GaGeTe (R-3m) was studied in r2SCAN+rVV10, where its computed smallest direct band-gap energy E_g,dir equals 0.53 eV.
Cs6LaSc(AsO4)4 (P2/m) was studied in HSE, where its computed bandgap equals 5.78 eV.
Within r2SCAN+rVV10, Y3Ni2Rh2I (P-6m2) is found to have a ΔE_f of -0.73 eV per atom.
Within DD-r2SCANH, monoclinic Be2SiO4 (P21/c, No. 14) is found to have an offset of the lowest direct gap above the band gap computed with DD-r²SCANH of 0.37 eV.
Within r2SCAN+rVV10, monoclinic Na2DyCl5 (P21/c, No. 14) is found to have a density of 3.02 g/cm3.
Within r²SCAN, orthorhombic PtRh2Te2 (Cmcm, No. 63) is found to have a magnetic moment of 0.00 μ_B/atom.
Within PET-MAD corrected by r2SCAN, by classical dynamics, rhombohedral NaBaH3 (R-3c, No. 167) (element: H, temperature: 600, vacancies: 2) (remark: the mean slope of a curved Arrhenius plot) is found to have a H diffusion activation energy E_a (2% of H sites vacant, MD with a DFT-corrected MLIP) of 0.24 eV.
Within r²SCAN, SmRu2Be2 (Fddd) (no spin) is found to have a mean atomic volume of 15.7 A^3/atom.
Measurements on In2Ge2O7 (C2/m) find a band gap of 4.43 eV. cubic In2Ge2O7 was studied in HSE, where its computed bandgap equals 3.16 eV.
Within r²SCAN, tetragonal ordered Hf0.5Ti0.5N (I41/amd, No. 141) (anion: N) is found to have a reaction energy for hydrolysis to NH3 of -2.08 eV per H₂O.
monoclinic Sr3H2(BH4)2F2 (Cc, No. 9) was studied in r²SCAN, where its magnetic moment equals 0.00 μ_B/atom.
Within r²SCAN, T2-MgAl2C2 is found to have a mean specific surface energy of the Wulff polyhedron of 1.58 J m⁻², a percentage area of the main crystallographic form in the equilibrium habit of 64 %, a flatness of the equilibrium crystal habit of 1.24, an equilibrium crystal shape (ECS) elongation of 1, a sphericity of the equilibrium crystal shape of 0.87 and a formation energy of a 5 nm nanoparticle of -0.034 eV per atom.